We ran RPBE on the Σ3 (111)[1-10] symmetric tilt grain boundary in bcc W (uniaxial strain along the GB normal at 0 K with no lateral strain, 30-site bicrystal supercell, shortest dimension 4.5 Å, 14 Å between GBs, E_cut = 450 eV, zero strain at the clean bicrystal length, positive in tension) (remark: not fully relaxed) and found that its normal stress σn (ε = 23.25%) is 28.1 GPa and its normal stress σn (ε = 24%) is 27.9 GPa.
When the Σ = 9 (114) symmetric tilt boundary about [1-10] in bcc molybdenum decorated with interstitial boron (1 B atom per 0.21 nm² of GB, loaded normal to the GB at 0 K, lateral dimensions fixed, 36-site bicrystal, minimum width 4.5 Å, GB spacing 14 Å, strain relative to the clean bicrystal length, tension positive) is calculated with r²SCAN, the normal stress σn (ε = 0%) is -5.9 GPa, the normal stress σn (ε = 3%) is 6.8 GPa, the normal stress σn (ε = 6%) is 17.0 GPa, the normal stress σn (ε = 9%) is 25.0 GPa, the normal stress σn (ε = 12%) is 31.1 GPa and the normal stress σn (ε = 15%) is 35.3 GPa.
When an fcc Cu bicrystal with substitutional Bi at its Σ5 (310)[001] symmetric tilt boundary (1 Bi atom per 0.20 nm² of GB, loaded normal to the GB at 0 K, lateral dimensions fixed, 40-site bicrystal, minimum width 3.6 Å, GB spacing 12 Å, strain relative to the clean bicrystal length, tension positive) is calculated with GGA-PBEsol, the normal stress σn (ε = 18%) is 13.4 GPa, the normal stress σn (ε = 18.75%) is 12.2 GPa and the normal stress σn (ε = 19.5%) is 12.2 GPa.